DFT results

| formula | space group | method | result |
|---|---|---|---|
| CaY2Al | P4/mmm | r²SCAN | absorption cross section per particle volume (C_abs/V) for a small sphere immersed in water, 400 to 700 nm 25 μm²/μm³; absorption cross section per particle volume (C_abs/V) for a small sphere immersed in water, 700 to 1350 nm 5.7 μm²/μm³ |
| C17H13N3O | P-1 | r²SCAN+rVV10 shifted to the HSE06 gap | long-wavelength index of refraction 1.82; optical dielectric constant 3.32; refractive index n (λ = 589 nm) 1.89; Δn (long-wavelength limit) 0.286; Δn(589 nm) 0.332; Abbe number 17 |